Simulation summary

Task: estimate the r2SCAN+SOC result for CaIrSn [P-62m].
Answer: density of states within about 0.2 eV of the Fermi level 0.487 states/eV per atom

Task: estimate the r2SCAN+rVV10 result for the (101) surface of CaLaCo4Ge4 [P4/mmm] (7.4 Å film).
Answer: density of states within about 0.2 eV of the Fermi level 0.592 states/eV per atom

Task: estimate the SG4 result for the (11-20) facet of Zr₃TaC₂N₂ [R-3m] (8.0 Å thick).
Answer: density of states within about 0.2 eV of the Fermi level 0.390 states/eV per atom

Q: What does OFR2 give for BaSrPt₂Ga₂ [P-3m1]?
A: The density of states within about 0.2 eV of the Fermi level is 0.562 states/eV per atom.

Q: What does r²SCAN give for Ba₂RhNi₂ [R-3m]?
A: The density of states within about 0.2 eV of the Fermi level is 0.703 states/eV per atom, the elastic constant C11 is 108.8 GPa, the elastic constant C12 is 42.05 GPa, the elastic constant C13 is 1.76 GPa, the elastic constant C33 is 34.20 GPa and the elastic constant C44 is -0.40 GPa.

Q: What does GAM give for La₃As₂S [Immm]?
A: The density of states within about 0.2 eV of the Fermi level is 0.696 states/eV per atom.

Task: estimate the v2-sregTM result for the (101) facet of Co₂Al₃ [I4/mmm] (8.6 Å thick).
Answer: density of states within about 0.2 eV of the Fermi level 0.382 states/eV per atom, spin polarisation near the Fermi level 17.75 % and largest spin moment on one atom 0.951 μB

Q: What does GGA-PBEsol give for LuZn₂ [Imma]?
A: The density of states within about 0.2 eV of the Fermi level is 0.531 states/eV per atom.